Simulation summary

compound & symmetry & case & theory & remark & result & measured \\
\hline
I1 Li1 & P-3m1 & -1% uniaxial strain along [1-100] & r2SCAN & - & calculated band gap 4.92 eV & unstrained I1 Li1 (NaCl structure, Fm-3m): band gap = 6.1 eV \\
Ta2 Ti1 W3 & P4/mmm & - & HSE06 & - & calculated band gap 0.00 eV & - \\
Al1 Ga1 N2 & P4/mmm & +3% uniaxial strain along [100] & r2SCAN & - & calculated band gap 1.59 eV & - \\
Ba1 Cu4 O4 Sr1 & I-4m2 & - & r2SCAN & - & atomic volume 15.6 Å³/atom & - \\
Ag1 Au1 F8 Na2 & Fmmm & - & PBEsol & doubtful & static dielectric constant κ 5.5 & - \\
Al1 Ca1 Ga1 S2 Se2 & P2$_1$ & -0.8% biaxial strain in the (010) plane & PBEsol & - & atomic volume 23.8 Å³/atom & - \\
Ag2 B1 O4 Sc1 & I-4 & - & optPBE-vdW & - & formation energy from the elements -1.96 eV atom⁻¹ & - \\
Cd2 S3 Sr1 & Immm & - & HSE06 & - & calculated smallest direct gap 2.239 eV & - \\
Ba1 Ca1 Ge1 S4 & P2$_1$/m & - & rev-vdW-DF2 & - & atomic volume 25.3 Å³/atom & - \\
Cu1 F2 K1 & I-42d & - & r2SCAN & - & formation energy from the elements -1.93 eV atom⁻¹ & - \\
Ca2 Co3 Fe1 P2 Si2 & C2 & - & PBEsol+DMFT & - & largest screened d-shell local moment in the paramagnetic phase 0.191 μB; maximum instantaneous local moment of a d shell 1.669 μB; mass enhancement factor 1.284 & - \\
Be3 Hg2 S6 Zn1 & P3m1 & - & SevenNet-l3i5+D3(BJ) (machine-learned potential) & - & formation energy from the elements -0.66 eV atom⁻¹ & - \\